Computed values

Ag3Bi3SnS8 (R-3m)
functional: DFT-HSE06
computed band gap: 1.22 eV

BaCaZn2 (Amm2)
functional: DFT-r2SCAN
computed band gap: 0.00 eV

Ba8AsP3Cl4 (R-3m)
functional: DFT-HSE06
computed band gap: 1.77 eV

Sr4Pd4O11 (Pm)
functional: DFT-r2SCAN
computed band gap: 0.25 eV

Mn3(BO3)2 (Pnnm)
functional: DFT-HSE06
computed band gap: 4.20 eV

Nb9O21(PO4) (I-4)
functional: GW (G₀W₀@r2SCAN)
computed band gap: 4.02 eV

Na2LaYF8 (I-4m2)
functional: DFT-r2SCAN
computed band gap: 7.43 eV

C8H11ClCuN2O3S (P-1)
functional: r2SCAN+rVV10
computed band gap: 1.56 eV

orthorhombic perovskite LaTmO3
functional: DFT-HSE06
remark: 4f levels left out
computed band gap: 6.45 eV

CuCoCrO4 (P4122)
functional: DFT-HSE06
computed band gap: 2.18 eV

Ag2CdSnSe4 (Pm)
functional: r2SCAN+rVV10
computed band gap: 0.00 eV

C11H7BF9N3 (P21)
functional: DFT-HSE06
computed band gap: 5.10 eV

Mn3Te2Se2 (C2/m)
functional: DFT-HSE06
computed band gap: 0.00 eV

Ca3Al2N4 (C2/c)
functional: GW (G₀W₀@r2SCAN)
computed band gap: 4.42 eV

Ni15CuAl4 (P4/mmm)
functional: DFT-r2SCAN
computed band gap: 0.00 eV

K4Na2SbAs (P-6m2)
functional: DFT-HSE06
computed band gap: 0.81 eV

PuOCl4 (I4/m)
functional: r2SCAN+rVV10
computed band gap: 0.62 eV

UCu2Ge2 (I4/mmm)
functional: DFT-HSE06
computed band gap: 0.00 eV
expt.: band gap = 0 eV (ThCr2Si2 type, a metal, no gap)

K2FeAlB2P4O16(OH)2 (P1)
functional: DFT-HSE06
computed band gap: 4.22 eV

YCrGeO5 (Pbam)
functional: DFT-HSE06
computed band gap: 4.78 eV

Cs2Li2ZrTe4 (C222)
functional: DFT-HSE06
computed band gap: 2.38 eV

Sc6IrPt5 (Cmmm)
functional: DFT-r2SCAN
computed band gap: 0.00 eV

LiMn2Cl6 (P1)
functional: DFT-HSE06
computed band gap: 1.62 eV

Cs2IrAgH6 (P-3m1)
functional: DFT-HSE06
computed band gap: 4.29 eV